Calculated properties

- Br5 Cl1 Cs2 Zr1 (I4mm, tetragonal): PET-OMAD-S (machine-learned potential) elastic stiffness c44 7.31 GPa, ν_VRH 0.271, longitudinal sound velocity vl (polycrystalline) 2.093 km/s, vt (polycrystal) 1.174 km/s, θD from the mean sound velocity 119.7 K
- Ca2 Mg1 N1 Zn1 (P4/mmm, tetragonal): SOGGA incompressibility 57 GPa